First-principles data

compound, symmetry, case, theory, remark, result
amorphous InGaZnO_x (In/Ga/Zn molar ratio 3/1/2), -, "In atom (bonded to 6 O; 3.95 Å from the defect) at an O vacancy holding one H (charge +1; as H on metal; the missing O was bonded to 2 In, 1 Ga and 1 Zn; nearest metals In at 2.0 Å, In at 2.2 Å, Ga at 2.3 Å, Zn at 2.9 Å and Ga at 3.3 Å)", HSE06 on r2SCAN geometries, "such values missed their lab check, which had only other elements; a learned potential made the glass", quadrupole coupling C_Q of ¹¹⁵In 246 MHz
germanium, -, "H_i-P_Ge associate, in its lowest form at each charge", DD-r2SCAN, -, "relaxation volume (charge 0) 2.6 Å³; slope of the formation energy with tensile biaxial strain in the (001) plane (charge 0) -15 meV/%; slope of the formation energy with tensile strain under uniaxial stress along [110] (charge 0, minimum over orientations) -25 meV/%; slope of the formation energy with tensile strain under uniaxial stress along [110] (charge 0, maximum over orientations) 10 meV/%"
"hydroxylated bixbyite In2O3(111), with 3.4 bridging OH per nm²", -, "surface In atom (bonded to 5 O; 1.5 Å below the adsorbate-free surface's top heavy atom) beside the adsorbed product of the step O-H* + Hf(NMe2)4 → O-Hf(NMe2)3* + HNMe2, coverage 0.56 per nm²", PBEsol ΔSCF on r2SCAN+rVV10 geometries, "its lab check passed, but had no case like this; the product may have lower forms; less sure, as electrons probably drifted into a level that the hole pulls down", core-level In 3d5/2 binding-energy shift (relative to the substrate's own line) 0.48 eV
H + Mo system (two neutral atoms in free space), -, "lowest electronic state found, head-on collision, by centre-of-mass energy", scalar-relativistic LDA, not checked against measurements, distance of closest approach (at 1 eV) 1.168 Å; distance of closest approach (at 3 eV) 1.090 Å; distance of closest approach (at 10 eV) 0.931 Å; distance of closest approach (at 30 eV) 0.735 Å; distance of closest approach (at 100 eV) 0.518 Å; distance of closest approach (at 300 eV) 0.3377 Å
amorphous In-Ga-Zn oxide (In:Ga:Zn = 3:1:1), -, "Ga atom (with a share of the trapped electrons; neighbours O at 1.87, 1.87 and 1.92 Å; nearest metal Zn at 2.33 Å; 3.32 Å from the defect) at interstitial H (charge -1; as a hydroxyl; nearest metals In at 2.6 Å, In at 2.6 Å, In at 3.2 Å, Ga at 3.3 Å and Zn at 3.7 Å)", LAK on r2SCAN geometries, "such values missed their lab check; a learned potential made the glass; metals trap two of the electrons, and in HSE06 such forms are almost never as stable as charge +1", quadrupole coupling C_Q of ⁷¹Ga -26.5 MHz; field-gradient asymmetry η 0.41
reaction Cu(acac)2* → Cu(acac)* + acac* on Al-terminated θ-CuAl2(001) precovered with 10.9 O per nm², -, "1.83 nm² cell, acac: acetylacetonate", RPBE//rev-vdW-DF2, "this method puts whole depositions too far uphill; the surface itself rearranges; the layer rearranges into a lower form than its reference; an adsorbed state may be short-lived; it may split as it lands; a bond is so stretched that an adsorbate may be little more than its pieces; the layer rearranges into a higher form than its reference, and a lower one may exist; the layer has a lower arrangement that the search missed", reaction energy (each species adsorbed separately) -0.77 eV
silicon, -, "Zn_Si-S_Si associate, charge 0, atom: Zn with 3 Si at 2.34 Å and 1 S at 2.61 Å, part of the defect", HSE06 ΔSCF on r2SCAN geometries, "such values missed their lab check, which had only other elements; one k-point can split like atoms by about 0.3 eV", core-level Zn 2p binding-energy shift (relative to Zn on Si's site at charge -2) 1.08 eV
reaction cyclo[C(CCH)CHCHCHCHCH]* → cyclo[C(CCH)CCHCHCHCH]* + H* on Mo(110) precovered with 10.7 O per nm², -, 1.12 nm² cell, RPBE//rev-vdW-DF2, "the layer rearranges into a higher form than its reference, and a lower one may exist; the layer has a lower arrangement that the search missed", activation barrier from the adsorbed reactant 1.29 eV
InGaZnO4 in the amorphous phase, -, "O atom (bonded to 1 In, 1 Ga and 1 Zn at 1.84 to 2.09 Å), defect-free, quenched sample 2", HSE06 on r2SCAN geometries, such values missed their lab check; a learned potential made the glass, quadrupole coupling C_Q of ¹⁷O 4.20 MHz
gas-phase ion-pair formation e⁻ + MoCl(PMe3) → MoCl⁻ + PMe3⁺ + e⁻, -, -, ωB97M-V//ωB97X-D3(BJ), not checked against measurements; a ground state's spin is unsure, thermochemical threshold energy at 0 K 8.26 eV
amorphous Al2O3 on bixbyite In2O3(001), -, O atom (bonded to 3 Al at 1.78 to 1.92 Å; 2.0 Å into the amorphous Al2O3 from the interface) in a stack, PBEsol ΔSCF on HSE06 geometries, atoms' shifts narrowly missed their lab check; one small model of the interface; includes this model's interface dipole, core-level O 1s binding-energy shift (relative to the mean line inside the bixbyite In2O3) 0.87 eV; initial-state part of the O 1s shift (relative to the mean line inside the bixbyite In2O3) -0.39 eV; final-state (screening) part of the O 1s shift (relative to the mean line inside the bixbyite In2O3) 1.26 eV
near-surface outward diffusion of atomic H in the Si-terminated TaSi2(10-12) slab, -, "1.0 H atoms/nm², from its most stable site up to 2.15 Å deep to that on the surface", BEEF-vdW on rescaled rev-vdW-DF2 geometries, not checked against measurements, overall barrier (without zero-point energy) 0.13 eV
clean Ru(0001), -, "C atom (in C8H10ORu; bonded to O and Ru, and to 2 Ru of the surface) of reacted RuCpEt(CO)2 (split into C8H10ORu (on Ru) and CO (on Ru)), coverage 0.99 per nm²", r2SCAN+rVV10, other products may be lower, bond length C-O 1.22 Å; bond length C-Ru 1.93 Å; shortest bond length C-Ru (to the surface) 2.06 Å; longest bond length C-Ru (to the surface) 2.61 Å; height above the adsorbate-free surface's top heavy atom 1.8 Å
CHCHCH* → C2H2* + CH* reaction on silicon-terminated IrSi(011) (axes b < a < c), -, -, r2SCAN+rVV10//rev-vdW-DF2, not checked against measurements, reaction energy (each species adsorbed separately) 1.20 eV
adsorbed manganese cluster of 5 atoms on single-layer WSe2, -, "lowest form found, unreacted with the surface", rev-vdW-DF2, the same calculation in r2SCAN+rVV10 missed its lab check, binding energy per atom against isolated adatoms (positive if bound) 1.28 eV; energy to detach one atom as an isolated adatom 2.14 eV; binding energy per atom against free atoms (positive if bound) 1.73 eV; energy to split into adsorbed clusters of 3 and 2 atoms 2.76 eV
free-standing 2H-MoSe2 monolayer with In at the Se site, -, -, rev-vdW-DF2, such values missed their lab check, transition level above valence band (+1/0) 0.41 eV; transition level below conduction band (+1/0) 1.09 eV; transition level relative to the vacuum level (+1/0) -5.13 eV; transition level above valence band (0/-1) 1.28 eV; transition level below conduction band (0/-1) 0.21 eV; transition level relative to the vacuum level (0/-1) -4.25 eV
VAl3, I4/mmm, "(103) surface, outer planes as cut: Al/V/Al/Al at depths of 0.0/0.6/1.1/1.7 Å, axes: 3.8 × 3.8 × 8.3 Å", optB88-vdW//rev-vdW-DF2, not checked against measurements, work function 4.53 eV
Al3Zr, I4/mmm, "Mg on Al's site, the 4e Al site, D023 structure", RPBE, not checked against measurements, "formation energy relative to that of Mg's most stable site (extreme Al-rich limit, where a native defect costs no energy) 0.98 eV; formation energy relative to that of Mg's most stable site (extreme Zr-rich limit, where a native defect costs no energy) 0.05 eV; formation energy relative to that of Mg's most stable site (chemical potentials midway between their two extremes) 0.05 eV"
silicon nitride, -, "primary Si recoil, β-Si3N4 structure, bonded to 4 N, 182-atom cell at 0 K, kicked about 3° off [10-10], 51° from pointing at a bonded neighbour, on a line that passes 1.1 Å from the Si atom 2.8 Å ahead, one trajectory after a recoil of 35.7 eV", r2SCAN molecular dynamics, -, kinetic energy of the struck atom (at 37.35 fs) 1.43 eV; kinetic energy of the struck atom (at 57.41 fs) 0.08 eV; kinetic energy of the struck atom (at 83.81 fs) 0.13 eV; kinetic energy of the struck atom (at 125.07 fs) 0.14 eV; kinetic energy of the struck atom (at 185.96 fs) 0.00 eV
gaseous TaCl(NH2), -, name: amidochlorotantalum, ωB97M-V//ωB97X-D3(BJ), not checked against measurements; a ground state's spin is unsure, anion vertical detachment energy 1.29 eV
Y-doped antipolar orthorhombic Pbca ZrO2 with 6.25% Y on the cation sites and 1.56% charge-compensating O vacancies on the O sites, -, "clamped to the polar phase's (111) plane at +1% biaxial strain, in its own lowest orientation, one quasi-random Zr30Y2O63 cell", HSE06 on r2SCAN+rVV10 geometries, not checked against measurements, computed band gap (counting any defect levels) 5.01 eV
reaction MoI* + H* → Mo* + HI* on Si-terminated tetragonal MoSi2(112), -, -, harmonic transition-state theory on rev-vdW-DF2, this method missed its lab check on barriers, "log10 of the forward rate constant in s⁻¹ (200 °C, per site at unit coverages) -13.2; log10 of the forward rate constant in s⁻¹ (300 °C, per site at unit coverages) -8.6; log10 of the forward rate constant in s⁻¹ (400 °C, per site at unit coverages) -5.4; log10 of the backward rate constant in s⁻¹ (300 °C, per site at unit coverages) 12.3"
reaction MoF5(OH)(g) + e⁻ → MoF5⁻(g) + OH(g), -, -, CCSD(T)//ωB97X-D3(BJ), not checked against measurements; a large triples correction, thermochemical threshold energy at 0 K -0.50 eV
S absorbed interstitially just beneath the NiAl(110) surface with Al/Ni termination, -, "1.4 S atoms/nm², most stable site 2.15 to 4.3 Å deep", rev-vdW-DF2, "this method missed its lab check on pure metals; a whole plane shifted sideways, so it may depend on the slab's size; metastable, as a structure with a displaced host atom lies lower", "absorption energy (S taken from gaseous H2S minus H2, negative if exothermic) 2.89 eV; energy relative to S on the surface 4.60 eV"
CH3CH2CH2C* → CH3CH2CHC* + H* on Si-terminated TiSi(210) (b < c < a), -, -, harmonic transition-state theory on optB88-vdW//rev-vdW-DF2, the same calculation in rev-vdW-DF2 missed its lab check on barriers, "log10 of the forward rate constant in s⁻¹ (200 °C) 7.9; log10 of the forward rate constant in s⁻¹ (300 °C) 8.8; log10 of the forward rate constant in s⁻¹ (400 °C) 9.5; log10 of the backward rate constant in s⁻¹ (300 °C, per site at unit coverages) 9.8"
β-Ga2O3, C2/m, "Al on Ga's site next to a vacancy of Ga, charge -1, spin 1, on the Ga site with 4 O at a mean 1.84 Å and the Ga site with 4 O at a mean 1.84 Å, about C2h symmetry, nucleus: O with 4 Ga at 1.88 to 2.10 Å, 2.73 Å from the atom with the most spin, mean of 4 alike", HSE06 hybrid DFT, -, principal ¹⁷O hyperfine value (smallest in size) 0.11 MHz; principal ¹⁷O hyperfine value (middle in size) 0.12 MHz; principal ¹⁷O hyperfine value (largest in size) -7.13 MHz; core-polarization part of the isotropic ¹⁷O hyperfine coupling 1.88 MHz
amorphous HfO2 film with TiN(001) top and bottom electrodes and 5.2 × 10¹⁴ cm⁻² of extra oxygen, -, Hf atom (bonded to 6 O at 1.95 to 2.20 Å; bonded to the added O; 3.9 Å into the amorphous HfO2 from the electrode's outer plane) at interstitial O (4.3 Å into the amorphous HfO2 from the electrode's outer plane) in a stack, r2SCAN ΔSCF, "atoms' shifts narrowly missed their lab check; one small model of the interface; the stack has a lower, rebuilt form; includes a wider rearrangement of the stack; atoms move off their sites; the frozen core made Hf's shifts 21% too large in test molecules", core-level Hf 4f binding-energy shift (relative to the same atom without the defect) -0.19 eV
the gas-phase dissociative ionization e⁻ + Al(SiH3)Cl2 → Al(SiH3)Cl + Cl⁺ + 2 e⁻, -, -, ωB97M-V//ωB97X-D3(BJ), not checked against measurements, thermochemical threshold energy at 0 K 18.02 eV
unmodified WO3(001) in the monoclinic phase, -, "ordered monolayer of the alcohol C18H38O (R-OH → RO* + H*, R = octadecyl, H* on a surface anion)", r2SCAN+rVV10 on rev-vdW-DF2 geometries, "this kind of calculation missed its lab check; at one density or more, protons moved, so the layer isn't quite the equation's product", packing density with the lowest energy per molecule (out of 1.84 and 3.69) 3.69 molecules/nm²
Ca2Pd3Ge, R-3m, "(10-11) top surface, current along [01-1-1], single crystal with fully diffuse surfaces", r2SCAN + a Boltzmann size-effect model, not checked against measurements; its bulk resistivity comes from a calculation that missed its lab check, thin-film resistivity at 295 K (5 nm thick) 26.0 μΩ cm; thin-film resistivity at 295 K (10 nm thick) 19.5 μΩ cm; thin-film resistivity at 295 K (20 nm thick) 15.9 μΩ cm
α-alumina, R-3c, "N_O-F_O associate, in its lowest form at each charge", r2SCAN meta-GGA, not checked against measurements, "relaxation volume (charge +1, Fermi level at the valence band top) 4.0 Å³; relaxation volume (charge +1, Fermi level at the conduction band bottom) 11.9 Å³"
antipolar orthorhombic (Pbca) ZrO2 with La on 6.25% of the cation sites and Nb on 6.25% of the cation sites, -, "stress-free, one quasi-random Zr28La2Nb2O64 cell", HSE06 on r2SCAN+rVV10 geometries, not checked against measurements, highest filled level relative to the polar Pca21 phase's (aligned at the anions) -0.05 eV; lowest empty level relative to the polar Pca21 phase's (aligned at the anions) -0.10 eV